Computed values

Pd₅AuSn₂ (space group P4/mmm) was studied in GGA-PBEsol, where its density equals 12.51 g/cm³, its energy above competing phases equals 15 meV/atom and its states at Fermi level equals 0.34 per eV per atom.
CoNi₅Cu₅ZnH₆ (space group Pmmm) was studied in r²SCAN, where its density equals 8.40 g/cm³, its energy above competing phases equals 50 meV/atom, its cohesive energy equals 3.49 eV/atom and its states at Fermi level equals 0.35 per eV per atom.
Within r²SCAN, Fe7CoN2 (space group Fm-3m) is found to have a density of 7.31 g/cm³, an energy above competing phases of 76 meV/atom, a cohesive energy of 4.74 eV/atom and a states at Fermi level of 0.67 per eV per atom.
Within r²SCAN, Ir₃₂ZnAl₃₁ (space group Im3̄m) is found to have a density of 13.66 g/cm³, an energy above competing phases of 0 meV/atom, a cohesive energy of 6.35 eV/atom and a states at Fermi level of 0.17 per eV per atom.
Within r²SCAN, InAlSe₂ (space group C2/c) is found to have a density of 4.31 g/cm³, an energy above competing phases of 60 meV/atom and a cohesive energy of 3.55 eV/atom.
Within GGA-PBEsol, Hf₂Sb (space group P4/nmm) is found to have a density of 12.43 g/cm³, an energy above competing phases of 39 meV/atom and a states at Fermi level of 0.61 per eV per atom.
Ti₂CuAu₂ (space group I4/mmm) was studied in r²SCAN, where its density equals 11.56 g/cm³, its cohesive energy equals 4.36 eV/atom and its states at Fermi level equals 0.49 per eV per atom.
Cd₆ZnSb₂Te₄ (space group C2) was studied in r²SCAN+rVV10, where its density equals 5.94 g/cm³, its energy above competing phases equals 28 meV/atom and its cohesive energy equals 2.26 eV/atom.
Within r²SCAN, Pt₇Al (space group Fm3̄m) is found to have a density of 19.19 g/cm³, an energy above competing phases of 27 meV/atom, a cohesive energy of 5.77 eV/atom and a states at Fermi level of 1.16 per eV per atom.
Within r²SCAN+rVV10, SrPb2Bi (space group P4/mmm) is found to have a density of 9.44 g/cm³, an energy above competing phases of 28 meV/atom, a cohesive energy of 3.14 eV/atom and a states at Fermi level of 0.61 per eV per atom.
Within r²SCAN, CrVO₄ (space group Cmmm) is found to have a density of 4.82 g/cm³, an energy above competing phases of 69 meV/atom, a cohesive energy of 5.68 eV/atom and a states at Fermi level of 0.33 per eV per atom.
Cs₂Cu₄TiMoTe₄Se₄ (space group C2) was studied in r²SCAN, where its density equals 4.67 g/cm³, its energy above competing phases equals 34 meV/atom and its cohesive energy equals 3.60 eV/atom.
Ni₂Al₂O₂(AsO₃)(AsO₄) (space group P1̄) was studied in r²SCAN+U, where its density equals 4.64 g/cm³ and its energy above competing phases equals 73 meV/atom.
Li₂Ga₂SiTe₂S₄ (space group I4̄2d) was studied in r²SCAN, where its density equals 3.53 g/cm³, its energy above competing phases equals 26 meV/atom and its cohesive energy equals 3.60 eV/atom.
Within r²SCAN+rVV10, CsBaTi5NbBi4Sb4 (space group Fmm2) is found to have a density of 7.62 g/cm³, a cohesive energy of 4.04 eV/atom and a states at Fermi level of 0.357 per eV per atom.
Within r²SCAN+rVV10, Mg₃In₂SnTe₈ (space group P4̄) is found to have a density of 4.84 g/cm³ and a cohesive energy of 3.04 eV/atom.
Within r²SCAN, MnAl (space group Pnma) is found to have a density of 4.87 g/cm³, an energy above competing phases of 44 meV/atom, a cohesive energy of 3.69 eV/atom and a states at Fermi level of 0.42 per eV per atom. Measurements on MnAl (τ (L1_0), P4/mmm) find a density of 5.2 g/cm³.
Zn2VO4 (space group Imma) was studied in r²SCAN, where its density equals 5.53 g/cm³, its energy above competing phases equals 25 meV/atom and its cohesive energy equals 4.75 eV/atom. Measurements on Zn2VO4 (Fd-3m) find a density of 5200 kg/m³.
TiS2 (space group P63/mmc) was studied in optB86b-vdW, where its density equals 3.35 g/cm³, its energy above competing phases equals 144 meV/atom and its states at Fermi level equals 0.35 per eV per atom. Experimentally, TiS2 (P-3m1) has a density of 3.21 g/cm³ (polycrystal).
Within r²SCAN, Zn₈TeSe₄S₃ (space group P3m1) is found to have a density of 4.96 g/cm³, an energy above competing phases of 36 meV/atom and a cohesive energy of 2.89 eV/atom.
Within GGA-PBEsol, V₅W₄S (space group Cmcm) is found to have a density of 12.15 g/cm³, an energy above competing phases of 30 meV/atom and a states at Fermi level of 0.61 per eV per atom.
Co₄Ga₃Sn (space group Im3̄m) was studied in r²SCAN+rVV10, where its density equals 9.42 g/cm³, its energy above competing phases equals 97 meV/atom, its cohesive energy equals 4.13 eV/atom and its states at Fermi level equals 0.38 per eV per atom.
Ni₅RuPt₄ (space group Cmmm) was studied in r²SCAN, where its density equals 14.95 g/cm³, its energy above competing phases equals 47 meV/atom, its cohesive energy equals 5.29 eV/atom and its states at Fermi level equals 0.97 per eV per atom.
Within r²SCAN+rVV10, SrY₂Ga₂O₅S₂ (space group I4/mmm) is found to have a density of 5.55 g/cm³, an energy above competing phases of 105 meV/atom and a cohesive energy of 5.81 eV/atom.